With r2SCAN+U, we obtain for Gd7Cu16ZnO32 [P1] a density of 7.27 g/cm³.
Calculations on SnSb2Te [R3m] with r2SCAN+rVV10 yield a density of 6.38 g/cm³, an energy relative to competing phases of 19 meV per atom, an atomization energy per atom of 2.99 eV atom⁻¹ and a total density of states (TDOS) at E_F of 0.04 per eV per atom.
With PBEsol, we obtain for Ac2NTe [P4/nmm] a G of 25 GPa and a Young's modulus E of 65 GPa.
With r2SCAN+rVV10, we obtain for rock salt strontium monotelluride a density of 4.81 g/cm³ and an atomization energy per atom of 4.25 eV atom⁻¹. In experiments on SrTe (Fm-3m), the density is 4.83 g/cm³ (rock-salt) and the cohesive energy is 660 kJ/mol (heats of formation).
With an optimally tuned hybrid (PBE-based, with a spin-orbit correction), we obtain for AgCu2TaTe4 [P-42m] a computed E_g,dir − E_g,fund (OT hybrid functional) of 0.65 eV.
With r²SCAN, we obtain for Sr2Ho3Ir4Ge4Si6 [P4/mbm] a G of 65 GPa and a Young's modulus E of 165 GPa.
With r²SCAN, we obtain for Sc2SnO2 [I4/mmm] a magnetic moment per atom of 0.00 Bohr magnetons per atom.
With r²SCAN, we obtain for Ti3BO [Pnma] a B_0 of 200 GPa.
With r²SCAN, we obtain for anti-Ruddlesden–Popper Ca4As2O [I4/mmm] a density of 3.42 g/cm³, an energy relative to competing phases of -51 meV per atom and an atomization energy per atom of 4.37 eV atom⁻¹.
With r²SCAN, we obtain for HfTi2Ir5 [Amm2] a density of 16.87 g/cm³, an atomization energy per atom of 7.33 eV atom⁻¹ and a total density of states (TDOS) at E_F of 0.478 per eV per atom.
With r²SCAN, we obtain for Ni5Ta3O12 [R-3] (remark: the magnetic order is undecided) a magnetic moment per atom of 0.45 Bohr magnetons per atom.
Calculations on Zn7Al22O40 [P1] with r²SCAN yield a formation energy of -2.99 eV atom⁻¹.
With HSE06, we obtain for CuHgSi3P5 [C2] a computed smallest direct gap of 1.28 eV, a computed energy gap including spin-orbit interaction of 1.19 eV, a density of 4.36 g/cm³ and an energy relative to competing phases of 16 meV per atom.
With the study of doping limits (r2SCAN, against HSE06's band edges), we obtain for Sr3CdB8S16 [P2] a lowest Fermi level attainable by p-type doping, referenced to the VBM of 0.95 eV, an n-type doping limit below the CBM of 0.94 eV and a higher of the two doping limits, each measured into the gap from its band edge of 0.95 eV.
Calculations on Hf2Be3Bi [R-3m] with r2SCAN+rVV10 yield a formation energy of -0.13 eV atom⁻¹.
Calculations on the point defect V_In^× in SrIn2Se4 [Pnma] (In-rich) with r2SCAN+rVV10 yield a formation enthalpy of 3.60 eV.